First-principles data

| Formula | Symmetry | System | Theory | Density of states within about 0.4 eV of the Fermi level [states/eV per atom] | Spin polarisation near the Fermi level [%] | Net spin moment of the cell [μB] | Largest spin moment on one atom [μB] |
|---|---|---|---|---|---|---|---|
| L12 CrPt₃ | Pm3̄m, no. 221 | platinum-site silver, sublattice concentration 1/24 | HSE06 | 0.679 | 23.91 | 26.76 | 3.494 |